[DFT-r2SCAN] Mn2Rh (Pnma): max. atomic moment = 3.83 μ_B, saturation magnetization = 0.00 T, Fermi-level spin polarization magnitude = 0.0 %, E(lowest non-FM order) − E(FM) = -242 meV per magnetic atom